{"formula": "abstraction reaction Hf(CH3O)4 + O → Hf(CH3O)3(HCHO) + OH in the gas phase", "xc": "ωB97X-D3(BJ)", "Hirshfeld charge on the Hf in the first product [e]": 0.89, "O-H distance (new bond in the second product) [Å]": 0.98, "O-H Mayer bond order (new bond in the second product)": 0.99, "Hirshfeld charge on the O in the second product [e]": -0.17}